Simulation summary

* IrLa4RhTe2 (P2/m, no. 10): r2SCAN+rVV10 electric field gradient Vzz at Rh -3.66 ×10²¹ V/m², asymmetry parameter η of the Rh EFG tensor 0.08
* Cs2PaSc2Se6 (C2/m, no. 12): r2SCAN+rVV10 enthalpy of formation -1.82 eV per atom
* ZrTiIn2 (P4/mmm): r2SCAN meta-GGA d(log moment)/d(log volume) 1.83, bulk modulus 96.9 GPa
* Ba4O9Pt3 (P1, no. 1): r2SCAN meta-GGA number of electrons in occupied 5p states per Ba atom 5.9, centre of gravity of the occupied Ba 5p states with respect to the top of the valence band -11.90 eV, number of electrons in occupied 5d states per Pt atom 7.9, centre of gravity of the occupied Pt 5d states with respect to the top of the valence band -3.42 eV, number of electrons in occupied 2p states per O atom 5.0, centre of gravity of the occupied O 2p states with respect to the top of the valence band -3.39 eV
* Ag3AlZn2 (Cmmm, no. 65): r2SCAN meta-GGA reflectance at 450 nm 65 %, reflectance at 550 nm 64 %, reflectance at 633 nm 62 %, reflectance at 650 nm 62 %
* FrF5 (C2/c): r2SCAN meta-GGA VB1–VB2 splitting 0.00 eV
* Al2NiY6 (P-62m, no. 189): r2SCAN meta-GGA d(log moment)/d(log volume) 0.15, bulk modulus 56.8 GPa
* W3Al2Si4 (C2): r2SCAN meta-GGA interband ε2 at 3 eV 17, interband ε2 at 5 eV 23
* CrF4 (chromium tetrafluoride) (I4_1md, no. 109): r2SCAN+U effective mass of electrons 10.00 m_e
* C6H4BF3N2Se (P-1, no. 2): r2SCAN+rVV10 effective mass of electrons 3.30 m_e
* ordered BaSb0.5As0.5 (Cmcm, no. 63): HSE06 hybrid DFT computed band gap with SOC 0.00 eV
* La2Rh3 (Cmce, no. 64): r2SCAN meta-GGA small-sphere absorption in water over the 400–700 nm range 11 μm²/μm³, small-sphere absorption in water over the 700–1350 nm range 3.8 μm²/μm³